Calculated properties

amorphous NbN with one added Na atom, relaxation started from the biggest holes in the network, averaged over sites; RPBE on r²SCAN geometries (remark: not checked against measurements; a learned potential made the glass; an estimate, as the glass settled further at some sites; the glass settled further at some sites); solution energy (against bulk Na): 1.26 eV